{"formula": "SrPdZnGe2", "sg": "I-4m2", "case": "Pt substituting for Pd, 1 in 5", "xc": "WC", "density of electronic states g(E) within roughly 0.4 eV on either side of the Fermi level [states/eV per atom]": 0.334}
{"formula": "Cl₂Cs₂F₂Pb", "sg": "No. 139", "xc": "MS-B86bl", "computed direct gap E_g,dir [eV]": 3.640}